Calculated properties

When the (100) Rh2AgGa2 surface (P4/mbm, no. 127) (d_slab = 14.2 Å) is calculated with PBEsol, the WF is 4.6 eV. We ran LDA on the (001) V3CrMn surface (Cmcm, no. 63) (d_slab = 4.0 Å) and found that its WF is 4.5 eV. We ran rev-vdW-DF2 on the (101) ordered Ta2Ge0.5Si0.5 surface (P4/mcc, no. 124) (d_slab = 3.9 Å) and found that its WF is 4.5 eV. We ran WC on a (110) film of TaMn (about 13 Å thick, with Ru for the outermost Mn) and found that its WF is 4.9 eV. We ran PBEsol on the (100) Ta4Ru surface (I4/m, no. 87) (d_slab = 7.2 Å) and found that its WF is 3.9 eV. When the point defect Sb_S (next to 1 Cr and 2 In) in a sheet of InCrS3 (sublattice concentration 1/12) is calculated with MS0 (remark: doubtful), the WF is 5.7 eV. We ran r²SCAN+SOC on the (101) RhPdBi4 surface (P4/mmm, no. 123) (d_slab = 3.9 Å) and found that its WF is 4.2 eV. We ran BEEF-vdW on the (10-10) BaTiBi3 surface (P6_3/mmc, no. 194) (d_slab = 19.5 Å) and found that its WF is 3.8 eV. When a (001) slab of ScZnIn2 (thickness ≈ 7 Å, indexed as {0001} in the underlying hexagonal cell, Hg substituted for the outermost In) is calculated with WC, the WF is 4.0 eV. When the (101) PtCuGa4 surface (P4/mmm, no. 123) (d_slab = 6.7 Å) is calculated with PBEsol (remark: doubtful), the WF is 4.3 eV. When the (10-11) Fe5Co2 surface (R-3m, no. 166) (d_slab = 10.1 Å) is calculated with r2SCAN, the WF is 4.2 eV. We ran optB88-vdW on the (11-20) BaIrPtO6 surface (P312, no. 149) (d_slab = 7.9 Å) (remark: doubtful) and found that its WF is 5.4 eV. When the (100) SrAu5Zn surface (I-4m2, no. 119) (d_slab = 3.6 Å) is calculated with r²SCAN+SOC, the WF is 4.9 eV. We ran r2SCAN on the (010) TiV4Cr surface (C2/m, no. 12) (d_slab = 6.2 Å) and found that its WF is 4.8 eV. When the (311) fluorite-type PtAl2 surface (d_slab = 7.1 Å) is calculated with r²SCAN+SOC, the WF is 4.5 eV. We ran PBEsol on the (100) VCoPtPd surface (I-4m2, no. 119) (d_slab = 9.3 Å) (remark: doubtful) and found that its WF is 4.8 eV.